First-principles data

| crystal | space group | system | functional | remark | result |
|---|---|---|---|---|---|
| PbSnSSe in SnS-type monolayer form, Sn and Se up, Pb and S down | - | energy-minimized from a polar starting model | HSE06 on r2SCAN+rVV10 geometries | not checked against measurements | computed band gap 1.6 eV |
| clean (110) surface of InP | - | C atom (bonded to O and 2 C, and to P of the surface) of intact adsorbed hexafluoroacetylacetone (enol), adsorbate coverage of 0.68 per nm² | HSE06 ΔSCF on r2SCAN+rVV10 geometries | its lab check passed, but had no case like this | core-level C 1s binding energy (from the vacuum level of the adsorbate-free surface, calibrated to one measured line) 291.92 eV |
| hydroxyl-covered monoclinic ZrO₂(1̄11) with a bridging OH density of 4.5 × 10¹⁴ cm⁻² | - | Al atom (bonded to O and 2 C, and to O of the surface) of intact adsorbed AlMe2(OiPr), adsorbate coverage of 0.75 per nm² | HSE06 ΔSCF on r2SCAN+rVV10 geometries | not checked against measurements; a bond of the surface opens | core-level Al 2p3/2 binding-energy shift (relative to Al bonded to O and 2 C in gaseous AlMe2(OiPr)) -1.63 eV |
| conversion of surface-bound CH₃OH to surface-bound CH₂OH and one H adatom on Rh(211) with acac preadsorbed at an areal density of 1.7 nm⁻² | - | 1.78 nm² cell, acac: acetylacetonate | harmonic transition-state theory on r2SCAN+rVV10//rev-vdW-DF2 | the same calculation in rev-vdW-DF2 missed its lab check on clean surfaces' barriers; the barrier may be too high, as the path starts above the reactants' lowest state; the slab's lower magnetic state isn't used | log10 of the forward rate constant in s⁻¹ (200 °C) 6.4; log10 of the forward rate constant in s⁻¹ (300 °C) 7.6; log10 of the forward rate constant in s⁻¹ (400 °C) 8.4; log10 of the backward rate constant in s⁻¹ (300 °C, per site at unit coverages) 4.9 |
| NH₂/H-terminated AlN(101̄0) (NH₂ on every top Al, H on every top N) with 4.3 NH₂ nm⁻² exchanged for Br | - | lateral cell area of 0.93 nm² | r2SCAN+rVV10 | - | shift of the vacuum level from the unmodified surface (against the potential deep in the slab) 0.81 eV |
| TiAlN₂ | I4₁/amd, #141 | interstitial carbon (Cᵢ) diffusion, C on the N site with that N atom displaced, slowest direction, along [001] | PBEsol + harmonic transition-state theory on rescaled r2SCAN geometries and vibrations | not checked against measurements; most of the impurity would be trapped at vacancies, so a measured diffusivity would be lower | log10 of the diffusivity in m²/s (100 °C) -37.0; log10 of the diffusivity in m²/s (400 °C) -23.1; log10 of the diffusivity in m²/s (800 °C) -16.7; activation energy of diffusion (Arrhenius slope at 400 °C) 2.30 eV; log10 of the diffusion prefactor D0 in m²/s (400 °C) -5.9 |
| H interstitial near the Al₂O₃/In₀.₅Ga₀.₅As(110) interface | - | 0.1 Å into the amorphous Al2O3 from interface 2, the lower (110) face of In0.5Ga0.5As against Al2O3, bonded to 1 As at charge +1, bonded to 1 As at charge -1 | HSE06 | one site in one model | net spin moment (charge state +1) 0.00 μB; length of the H atom's shortest bond, to As (charge state +1) 1.512 Å; intrinsic atomic orbital (IAO) charge of the H atom (charge state +1) -0.01 e |
| threefold-coordinated Ga atom with one dangling bond and three N neighbours, near the interface between SiO₂ and the polar faces of GaN | - | 0.7 Å into the GaN from interface 1, the Ga face, (0001), of GaN against SiO2, total charge 0, reaction: Ga• + HCl → Ga-Cl + H | HISS | one path at one site in one model; the released atom ends up bonded, not free; an end point may not be fully relaxed; more than one step, with one saddle converged; not checked against measurements | energy of the transition state relative to the neutral dangling bond alone and HCl in the gas 1.61 eV |
| gaseous RuCpMe(CO) | - | name: carbonyl(cyclopentadienyl)(methyl)ruthenium | G0W0@ωB97X-D3(BJ)//ωB97X-D3(BJ) | not checked against measurements | binding energy of occupied level 19 (counted from the highest, with levels of like energy grouped) 33.8 eV |
| cleavage of CoH(PF₃)₄* into Co(PF₃)₄* + H* on a CoSi₂(111) slab terminated by Si and pre-covered by 4.0 CH₃ per nm² | - | simulation cell of 1.49 nm² in the surface plane | rev-vdW-DF2 | this method missed its lab check on clean surfaces' barriers; the saddle has no imaginary mode on a rigid slab | activation barrier from the adsorbed reactant 0.34 eV; energy of the transition state relative to the gas-phase reactant -0.13 eV; energy of the transition state less that on the clean surface, both relative to the gas -0.46 eV |
| O at an interstitial site in amorphous In-Ga-Zn oxide (In:Ga:Zn = 4:1:1 at. ratio) | - | where the defect of charge 0 is a peroxide species, first O coordinated to Zn at 2.01 Å and In at 2.21 and 2.65 Å, second to In at 2.20 and 2.26 Å | HSE06 (relaxed in HSE06) | a learned potential made the glass; not checked against measurements, and a related check on crystals missed; one site in one model; includes a lasting rearrangement of the glass | effective correlation energy U -1.07 eV |
| zinc-blende AlAs | F-43m | C migration by the interstitial mechanism, path: the lowest for long-range travel, charge -2 | r2SCAN | not checked against measurements | migration barrier 0.92 eV |
| RuO₂ (001) | P4₂/mnm, #136 | rutile-type structure, 15.5 Å slab, relaxed in the 1×1 cell, cut between atomic planes 1.55 Å apart, with Ru and O outermost on both sides, for the outermost O atom | r2SCAN | - | outward displacement from the bulk site -0.08 Å; lateral displacement from the bulk site 0.11 Å; Bader charge -0.87 e; shortest O-Ru distance 1.826 Å |
| the reaction Al(CH3)3F* + WF5* → Al(CH3)2F* + W(CH3)F5* on W(110) | - | - | rev-vdW-DF2 | this method puts whole depositions too far uphill; a pose with a barely broken bond is lower; a bond is so stretched that an adsorbate may be little more than its pieces | reaction energy (each species adsorbed separately) 0.16 eV |
| Mo | Im3̄m, #229 | hafnium atoms randomly occupying molybdenum lattice sites, defect-to-lattice-site ratio 12.0:100 | PBEsol | - | density 11.2 g/cm³; volume change from the perfect crystal with as many sites (uncertain by 0.5 points or more) 3.2 % |
| one Nb atom adsorbed on θ-TaN(0001) with NH occupying every site of the next N layer | - | unreacted with the surface | r2SCAN+rVV10 | this method missed its lab check; rests on an intact structure that is metastable against reacting with the surface; the program warned about an electronic state; the slab's magnetism may be an artefact; an idealized termination | binding energy against the free atom (positive if bound) 5.12 eV |
| Ga,P-codoped polar orthorhombic Hf₀.₅Zr₀.₅O₂ (Pca2₁) with 3.12% Ga and 3.12% P on the cation sites | - | cell and ions relaxed to zero stress, single Hf₁₅Zr₁₅GaPO₆₄ SQS cell, single-domain state, 1 along the long axis, 3 along P measured from the fluorite phase | PBEsol | not checked against measurements | elastic constant C11 318 GPa; elastic constant C22 349 GPa; elastic constant C33 354 GPa; elastic constant C23 128 GPa; elastic constant C13 107 GPa; elastic constant C12 124 GPa |
| wurtzite ZnO | - | silver on the zinc site neighboring silicon on the zinc site (Ag(Zn)–Si(Zn)), charge +1, atom: Ag with 4 O at 2.21 to 2.44 Å, part of the defect | HSE06 ΔSCF on r2SCAN geometries | such values missed their lab check, which had only other elements | core-level Ag 3d binding-energy shift (relative to Ag on Zn's site at charge -1) 1.02 eV |
| clean β-Si₃N₄(101̄0) surface | - | C atom (in CH3; bonded to 3 H, and to Si of the surface; one of 2 alike) of reacted GaMe3 (split into CH3Ga (on N) and 2 × CH3 (on Si)), adsorbate coverage of 0.76 per nm² | r2SCAN ΔSCF on r2SCAN+rVV10 geometries | not checked against measurements; other products may be lower | core-level C 1s binding-energy shift (relative to C bonded to 3 H and Ga in gaseous GaMe3) 0.65 eV; initial-state part of the C 1s shift (relative to C bonded to 3 H and Ga in gaseous GaMe3) 1.47 eV; final-state (screening) part of the C 1s shift (relative to C bonded to 3 H and Ga in gaseous GaMe3) -0.82 eV |
| free-standing ZrO₂ slab (parent phase: polar orthorhombic Pca21, orientation: (100), cation layers: 6) | - | 1×2 surface cell, polar axis c, bare, 1 Y on the Zr sublattice and 1 interstitial H per 51 Å² cell, dopants one cation layer beneath the surface | one-shot HSE06 on r2SCAN+rVV10 orbitals and geometries | the same calculation in r2SCAN+rVV10 missed its lab check; the doped film is only metastable; includes a move of the H to the surface; the doped film is only metastable with the dopants in the middle | segregation energy from the film's middle (negative if favorable) -1.153 eV per Y |
| surface reaction Al(C₂H₅)I* → AlI* + C₂H₅* on η2 CuAl(001) (Al/Cu termination, b < c < a setting) | - | - | RPBE//rev-vdW-DF2 | this method puts whole depositions too far uphill | reaction energy (each species adsorbed separately) -0.01 eV |
| Na interstitial near the amorphous Al₂O₃/amorphous InGa₃Zn₂O₈ interface | - | 1.5 Å into the amorphous InGa3Zn2O8 from interface 2, bonded to 5 O + 1 Zn at charge +1, Fermi level at the VBM of amorphous InGa3Zn2O8, against bcc Na | HISS | one site in one model; includes a wider rearrangement of the stack; the defect moves or rebonds away from this site; a hybrid's energy for a metal is a doubtful reference; not checked against measurements | formation energy (charge +1) -4.83 eV |
| 2H-MoTe₂ | P6₃/mmc, #194 | cerium on the molybdenum site (Ce(Mo)) | DD-RSH-CAM | - | distance from the Ce atom to its nearest neighbour, Te (charge 0) 2.93 Å; displacement of the Ce atom from the lattice site (charge 0) 0.03 Å; distance from the Ce atom to its nearest neighbour, Te (charge -1) 2.91 Å; displacement of the Ce atom from the lattice site (charge -1) 0.00 Å; distance from the Ce atom to its nearest neighbour, Te (charge -2) 2.91 Å; displacement of the Ce atom from the lattice site (charge -2) 0.00 Å |
| one Se atom on free-standing monolayer 1H-WS₂ with two S vacancies, one in each face and as close as they can be | - | - | rev-vdW-DF2 on r2SCAN+rVV10 geometries | r2SCAN+rVV10 missed the one such barrier measured; bonds of the sheet break open; partly strain, at r2SCAN+rVV10's lattice constant | energy relative to the free atom (at the transition state for passing through) -0.57 eV; energy relative to an adatom on the pristine sheet (at the transition state for passing through) 0.93 eV |
| HfF4(100) with one added HfF4 unit | - | reaction Hf(NMe2)* + F* + HNMe2(g) → Hf(NMe2)2* + HF(g) at the added Hf atom (originally bonded to 6 F), 1.52 nm² cell | ωB97M-V//r2SCAN+rVV10 | not checked against measurements | reaction energy of the ligand's uptake 1.07 eV |
| rutile GeO₂ (P42/mnm) with a 4.17% Mo fraction on the Ge sublattice (1.5×10²¹ cm⁻³) | - | periodically repeated neutral dopants, lattice constants fixed at the undoped r2SCAN values, no SOC | LAK on r2SCAN geometries | not checked against measurements | share of the conduction band edge on Mo 0.6 %; spin splitting of the conduction band edge (minority minus majority) 0.015 eV |
| polar orthorhombic (Pca21) ZrO2 with Y on 12.5% of the cation sites and compensating vacancies on 3.12% of the O sites | - | clamped to the polar phase's (001) plane at 0% biaxial strain, in its own lowest orientation, one quasi-random Zr28Y4O62 cell | r2SCAN | not checked against measurements; a more distorted form of the stress-free polar phase is lower | energy relative to the polar Pca21 film 0.0 meV per formula unit |
| polar orthorhombic HfO₂ | Pca2₁, #29 | yttrium on the hafnium site neighboring a hydrogen interstitial (Y(Hf)–Hᵢ), charge +1, spin 1/2, about C1 symmetry, nucleus: O with 3 Hf at 2.06 to 2.31 Å and 1 O at 2.36 Å, 2.36 Å from the atom with the most spin | DD-PBE0 on HSE06 geometries | the electron may be partly the host's own | isotropic ¹⁷O hyperfine coupling a -38.2 MHz; axial ¹⁷O hyperfine coupling b (A∥ = a + 2b) -49.3 MHz; quadrupole coupling eQVzz/h of ¹⁷O -4.78 MHz; net spin on the atom (in its Voronoi cell) 0.302 electrons |
| ZrSiO₄ | I4₁/amd, #141 | silicon vacancy defect (Vac(Si)), total spin moment of 2 μB in the 0 charge state and 1 μB in the -1 charge state | HISS + one-dimensional multiphonon theory with HSE06 coupling | the same atoms are lower as another defect; from an extrapolated curve; other routes probably dominate; such values missed their lab check badly, and real capture can be far faster | direct multiphonon capture cross-section at 300 K (hole capture at charge -1) 3e-17 cm² |
| Ti₃SiC₂ | P6₃/mmc, #194 | hafnium on the titanium site (Hf(Ti)), lowest-energy inequivalent site | optB86b-vdW on r2SCAN geometries | not checked against measurements | solution energy (against bulk Hf and bulk Ti) 0.26 eV |
| a-In-Ga-O (cation ratio In:Ga = 2:1) | - | In atom (bonded to 5 O; 3.40 Å from the defect) at an O vacancy holding one H (charge +1; as H on metal; the missing O was bonded to 2 In and 1 Ga; nearest metals Ga at 2.0 Å, In at 2.1 Å, In at 2.2 Å, In at 3.4 Å and In at 3.6 Å) | r2SCAN | not checked against measurements; a learned potential made the glass; includes a lasting rearrangement of the glass; without the cell's charged background, about 0.2 eV higher per unit of positive charge; with the core hole its sign may differ | initial-state In 1s binding-energy shift (relative to its element's mean in the defect-free film) -0.12 eV; initial-state In 1s binding-energy shift (relative to the same atom without the defect) -0.10 eV |
| amorphous-phase GeSe₂ | - | one Ne atom | r2SCAN on r2SCAN+rVV10 geometries | not checked against measurements; a learned potential made the glass; in some cells the top is approximate, as no saddle converged | barrier to permeation (highest point of the easiest path through the glass, relative to the free gas, median over 5 cells) 0.40 eV; barrier to diffusion (highest point of the easiest path through the glass, relative to the lowest site, median over 5 cells) 0.45 eV |